Computed values

At the r2SCAN level, Bi₁₂RuO₂₀ [#197] shows a n(O 2p) per atom summed over filled states of 5.0 and a centre of gravity of the occupied O 2p states with respect to the top of the valence band of -4.26 eV.